DFT results

Compound; Space group; Method; Average Pb-site bond length (7 nearest neighbors) [Å]
TiPbGeO₅; C2/c; hybrid DFT (HSE06); 2.583
Pb2CuWO6; C2/m; DFT (r2SCAN); 2.662